Calculated properties

## GaAl5Sb2As4 (Pmm2)
LAK results
remark: doubtful: it includes the strain energy of another functional's geometry
energy of mixing from GaAl5As6 and GaAl5Sb6 in the Pmm2 structure: 24.07 meV/atom